Calculated properties

Within LDA, As1 B1 In1 P1 in Pmm2 (remark: without LO-TO splitting) is found to have a highest zone-center phonon frequency of 608 cm-1.

Cs2 F6 Na1 Zn1 in Fm-3m (at a pressure of 16 GPa) was studied in vdW-DF-C09 (remark: doubtful: the average over energy may be far from the value at the Fermi level itself, and can even change the other way), where its density of states within about 0.2 eV of the Fermi level equals 1.448 states/eV per atom.

Within PET-OMAD-S+D3(BJ) (machine-learned potential), C1 Cd1 N2 in I-42d (under biaxial strain of +1.5% in the (100) plane) is found to have an energy relative to the unstrained cell of 1.122 meV/atom and a mean in-plane stress, positive in tension of 0.802 GPa.

Within LDA, Ag2 Ga2 S3 Te1 in C2 is found to have a theoretical band gap of 0.6 eV.

tetragonal WO3 in P4/ncc (+3% uniaxial strain along [110]) was studied in DSH, where its theoretical band gap equals 2.3 eV. Experimentally, unstrained WO3 (γ, monoclinic I) has a band gap of 2.6 eV (298 K).

Ca1 Cd1 Se5 Zn3 in Imm2 was studied in HSE06, where its theoretical smallest direct gap equals 2.184 eV.

Within SCAN+rVV10, O4 Ra3 S2 Sr3 in P-1 is found to have a formation energy of -2.6 eV/atom.

Mn7 Pd1 in Fm-3m was studied in r2SCAN (remark: doubtful), where its density equals 6.784 g/cm³, its mean distance to the nearest neighbour equals 2.770 Å, its lattice constant a equals 7.834 Å and its mean distance from the Mn site to its 12 nearest neighbours equals 2.770 Å.

Within r2SCAN, Ag1 Mg1 Pd1 Y1 in F-43m is found to have a formation energy of -0.5 eV/atom.

Within PET-OMAD-S (machine-learned potential), Ca2HgNBi in P4/mmm is found to have a shear modulus (Hill average) of 27.72 GPa, a Young's modulus (Hill average) of 72.15 GPa, an elastic constant C11 of 104.8 GPa, an elastic constant C12 of 21.29 GPa, an elastic constant C13 of 54.17 GPa and an elastic constant C33 of 77.28 GPa.

Al1 B2 Ga1 N4 in R3m (under biaxial strain of +1% in the (0001) plane) was studied in mBJ, where its theoretical smallest direct gap equals 4.471 eV.

Within LDA, Ca1 Pb2 Sn1 Te4 in P4/mmm is found to have a volume of 31 Å³/atom.

N1 Re2 in P63/mmc was studied in r2SCAN, where its density of states within about 0.2 eV of the Fermi level equals 0.341 states/eV per atom.

Within MACE-MPA-0 (machine-learned potential), Al1 Ga2 P3 in P3m1 (remark: without LO-TO splitting) is found to have a highest zone-center phonon frequency of 426 cm-1.

In1 La1 Te1 in P4/nmm was studied in PET-OMat-S (machine-learned potential), where its formation energy equals -1.0 eV/atom.

rhombohedral Ca3SiO5 was studied in AK13, where its mean electronic relative permittivity equals 2.887, its long-wavelength refractive index (mean over directions) equals 1.699 and its birefringence (extraordinary less ordinary index) equals -0.004. Measurements on it find a refractive index of 1.718 (hatrurite, at 589 nm, along c) and a size of the birefringence of 0.006 (hatrurite, at 589 nm, approximate value, natural mineral).